At the r2SCAN level, VPd₂Pt₈ (C2/m, no. 12) shows a N(EF) including spin-orbit coupling of 1.13 per eV per atom.

According to r2SCAN, CaScIr (P4/nmm) has a N(EF) including spin-orbit coupling of 0.23 per eV per atom and an E_coh (SOC) of 4.83 eV atom⁻¹.

At the r2SCAN level, Y₂Au₄Zn (C2/m, no. 12) shows a N(EF) including spin-orbit coupling of 0.44 per eV per atom.

At the r2SCAN level, Y2MnIr3 (R-3m) shows a N(EF) including spin-orbit coupling of 0.55 per eV per atom and an E_coh (SOC) of 5.92 eV atom⁻¹.

At the r2SCAN level, Ba₂PtRhO₆ (C2/m, no. 12) shows a N(EF) including spin-orbit coupling of 0.38 per eV per atom.

According to r2SCAN, La21Cr8Sn7C12 (R3m) has a N(EF) including spin-orbit coupling of 0.19 per eV per atom.

According to r2SCAN, Ta₃Ge (P4₂/n, no. 86) has a N(EF) including spin-orbit coupling of 0.49 per eV per atom.

At the r2SCAN level, Pd₆Sb₂As (P6̄2m, no. 189) shows a N(EF) including spin-orbit coupling of 0.62 per eV per atom.

At the r2SCAN level, WCrMn (Imma, no. 74) shows a N(EF) including spin-orbit coupling of 0.96 per eV per atom and an E_coh (SOC) of 4.57 eV atom⁻¹.

At the r2SCAN level, TaV₂B₄ (Immm, no. 71) shows a N(EF) including spin-orbit coupling of 0.37 per eV per atom and an E_coh (SOC) of 6.79 eV atom⁻¹.

At the r2SCAN level, Ta₂Mn (Cmcm, no. 63) shows a N(EF) including spin-orbit coupling of 0.42 per eV per atom and an E_coh (SOC) of 6.13 eV atom⁻¹.

At the r2SCAN level, Mn₂PuSe₄ (Cmcm, no. 63) shows a N(EF) including spin-orbit coupling of 0.50 per eV per atom.